DFT results

According to PBE+D3(BJ), In₃Se₂S (space group Cm) has a lattice constant a of 19.98 Å, a lattice constant b of 3.973 Å, a lattice constant c of 9.435 Å, a density of 5.269 g/cm³, a mean distance to the nearest neighbour of 2.593 Å and a β of the conventional cell of 115.9 °. At the PBEsol level, HfTiO4 (space group P21) shows a lattice constant a of 4.945 Å, a lattice constant b of 5.033 Å, a lattice constant c of 5.113 Å, a density of 7.683 g/cm³, a mean distance to the nearest neighbour of 1.984 Å and a β of the conventional cell of 99.51 °. Experimentally, HfTiO4 (Pbcn) has a density of 7.21 g/cm³.